DFT results

Task: estimate the r²SCAN with HSE06 band edges result for S vacancy in Mg2SeS (P3m1) (in the growth that favours it most).
Answer: formation energy with Fermi level in mid gap 1.04 eV

Q: What does r²SCAN with HSE06 band edges give for strontium on the silver site (SrAg) in AgCuIn$_2$S$_4$ (I-42m) (in the growth environment that most promotes this defect)?
A: The formation energy with Fermi level in mid gap is 1.19 eV.